PBEsol predicts that diffusion of the Si vacancy along the (101) twin boundary in MnP-type NiSi (remark: not checked against measurements) has a segregation energy referenced to the identical defect in bulk NiSi (negative values favor segregation) of 0.11 eV.